Calculated properties

According to harmonic transition-state theory on r2SCAN+rVV10//rev-vdW-DF2, the dissociation of adsorbed HCHO into adsorbed HCO and H on Rh(211) (remark: the same calculation in rev-vdW-DF2 missed its lab check on barriers; the slab's lower magnetic state isn't used) has a log10 of the forward rate constant in s⁻¹ (200 °C) of 12.4, a log10 of the forward rate constant in s⁻¹ (300 °C) of 12.5, a log10 of the forward rate constant in s⁻¹ (400 °C) of 12.6, a log10 of the backward rate constant in s⁻¹ (300 °C, per site at unit coverages) of 5.9 and a log10 of the reaction probability per collision from the gas (300 °C) of 0.0. According to harmonic transition-state theory on optB88-vdW//rev-vdW-DF2, the reaction Ru(C6H6)(chd)* → Ru(cyclo[CH2CHCHCHCHCH])(C6H6)* + H* on Ru(0001) (chd: 1,3-cyclohexadiene) (remark: the same calculation in rev-vdW-DF2 missed its lab check on barriers) has a log10 of the forward rate constant in s⁻¹ (200 °C) of 1.8, a log10 of the forward rate constant in s⁻¹ (300 °C) of 3.7, a log10 of the forward rate constant in s⁻¹ (400 °C) of 5.0, a log10 of the backward rate constant in s⁻¹ (300 °C, per site at unit coverages) of -17.3 and a log10 of the reaction probability per collision from the gas (300 °C) of -0.1. At the harmonic transition-state theory on optB88-vdW//rev-vdW-DF2 level, the reaction SiF3I* → SiF2I* + F* on Ni/Si-terminated NiSi(111) (remark: the same calculation in rev-vdW-DF2 missed its lab check on barriers; only an estimate, as no saddle converged) shows a log10 of the forward rate constant in s⁻¹ (200 °C) of 7.8, a log10 of the forward rate constant in s⁻¹ (300 °C) of 8.5, a log10 of the forward rate constant in s⁻¹ (400 °C) of 9.0, a log10 of the backward rate constant in s⁻¹ (300 °C, per site at unit coverages) of -2.1 and a log10 of the reaction probability per collision from the gas (300 °C) of -3.9. According to harmonic transition-state theory on rev-vdW-DF2, the reaction Ir(EtCp)(chd)* → Ir(cyclo[C(CHCH3)CHCHCHCH])(chd)* + H* on Ir(111) precovered with 1.2 (EtCp) per nm² (1.61 nm² cell, chd: 1,3-cyclohexadiene) (remark: this method missed its lab check on clean surfaces' barriers; may be too fast, as any rise to the separated fragments isn't counted) has a log10 of the forward rate constant in s⁻¹ (200 °C) of 5.8, a log10 of the forward rate constant in s⁻¹ (300 °C) of 7.1 and a log10 of the forward rate constant in s⁻¹ (400 °C) of 8.0. According to harmonic transition-state theory on r2SCAN+rVV10//rev-vdW-DF2, the surface step Al(CH3)3F* + RuF4* → Al(CH3)2F* + Ru(CH3)F4* on the aluminum-terminated (100) face of RuAl (remark: the same calculation in rev-vdW-DF2 missed its lab check on barriers; the barrier may be too low, as DFT didn't follow the whole path; only an estimate, as no saddle converged) has a log10 of the forward rate constant in s⁻¹ (200 °C, per site at unit coverages) of 1.4, a log10 of the forward rate constant in s⁻¹ (300 °C, per site at unit coverages) of 3.5, a log10 of the forward rate constant in s⁻¹ (400 °C, per site at unit coverages) of 4.9 and a log10 of the backward rate constant in s⁻¹ (300 °C, per site at unit coverages) of 4.3. At the harmonic transition-state theory on r2SCAN+rVV10//rev-vdW-DF2 level, MoCl4* → MoCl3* + Cl* on Mo(110) precovered with 5.3 H/nm² (1.12 nm² cell) (remark: the same calculation in rev-vdW-DF2 missed its lab check on clean surfaces' barriers; it may split as it lands; the barrier may be too low, as DFT didn't follow the whole path; may be too fast, as any rise to the separated fragments isn't counted) shows a log10 of the forward rate constant in s⁻¹ (200 °C) of 9.3, a log10 of the forward rate constant in s⁻¹ (300 °C) of 9.8 and a log10 of the forward rate constant in s⁻¹ (400 °C) of 10.2. At the harmonic transition-state theory on rev-vdW-DF2 level, SiH3SiH2* → SiH3* + SiH2* on Si-terminated PtSi(011) (lattice parameters b < a < c) (remark: this method missed its lab check on barriers) shows a log10 of the forward rate constant in s⁻¹ (200 °C) of 5.1, a log10 of the forward rate constant in s⁻¹ (300 °C) of 6.4, a log10 of the forward rate constant in s⁻¹ (400 °C) of 7.4 and a log10 of the backward rate constant in s⁻¹ (300 °C, per site at unit coverages) of 3.0. At the harmonic transition-state theory on optB88-vdW//rev-vdW-DF2 level, the reaction Ti(CH3CH(CH3)O)* → Ti(CH3C(CH3)O)* + H* on Si-terminated C54-TiSi2(111) (remark: the same calculation in rev-vdW-DF2 missed its lab check on barriers; the barrier may be too low, as DFT didn't follow the whole path; the saddle is mainly another motion than the bond's breaking) shows a log10 of the forward rate constant in s⁻¹ (200 °C) of 2.2, a log10 of the forward rate constant in s⁻¹ (300 °C) of 4.1, a log10 of the forward rate constant in s⁻¹ (400 °C) of 5.4 and a log10 of the backward rate constant in s⁻¹ (300 °C, per site at unit coverages) of 9.0.